Computed values

At the HSE level, Ba3Hf2O7 (I4/mmm) shows a calculated E_g^dir of 5.30 eV.

According to rev-vdW-DF2, AlGaSe₃ (C2/m) has a V/N of 24 Å³/atom.

At the r²SCAN level, Au₃CaCuSi₄Y₃ (Cmcm) shows a G of 44 GPa and a Young's modulus of 115 GPa.

At the r²SCAN level, Br₄CsH₄PZn (P2₁/c) shows a calculated energy gap of 4.5 eV.

At the r²SCAN level, the (10-13) surface of BaPtAl (P-6m2) shows a surface energy σ of 0.7 J/m².

According to HSE, HgMg₂O₄Zn (Pmn2₁) has a calculated energy gap of 2.2 eV.

At the a hydrogen-like model (on r²SCAN+rVV10's band mass) level, the point defect V_Ag in AgFSSr (P4/nmm) (remark: a hydrogen-like estimate) shows an acceptor level above the VBM of 0.06 eV and a deepest defect energy level (above the VBM or below the CBM, whichever is closer) of 0.06 eV.

At the r²SCAN level, Be₈Hg₂Po₇Te₃ (P1) shows a heat of formation of -0.2 eV atom⁻¹.

At the r²SCAN level, NaGe2N3 (Cmc21) shows a heat of formation of -0.3 eV atom⁻¹.

According to r²SCAN, AlBeMnMo₂Nb₂Si (P4/mbm) has a heat of formation of -0.3 eV atom⁻¹.

According to HSE, Al₂Ga₄O₉ (C2/m) (carriers: electrons) has a HSE06 conduction-band effective mass in the light-mass direction of 0.32 mₑ, a maximum eigenvalue of the electron effective mass tensor at the HSE06 level of 0.52 mₑ, an assured electron DOS mass m_de calculated with the HSE06 hybrid functional of 0.36 mₑ, an electron complexity factor (HSE06) of 1, an assured N_v*K* for electrons (HSE06) of 1 and a HSE06 minimum direct CB1–CB2 splitting near the CBM of 0.77 eV.

According to r²SCAN, CsPt₂Sn (P6₃/mmc) has a magnetization M of 0.0 Bohr magnetons per atom.

At the r²SCAN+rVV10 level, Mg₂SnTe₄ (I4̄) shows a magnetization M of 0.0 Bohr magnetons per atom.

According to HSEsol, Mg₂₃S₆SnTe₁₈ (Amm2) has a calculated energy gap including spin-orbit interaction of 1.23 eV, a volumetric mass density of 3.62 g/cm^3 and an energy relative to competing phases of 68 meV/atom.

According to r²SCAN, N₂TiW (R3m) has a magnetization M of 0.0 Bohr magnetons per atom.

At the r²SCAN level, C₄TaZr₃ (Cmmm) shows a heat of formation of -1.0 eV atom⁻¹.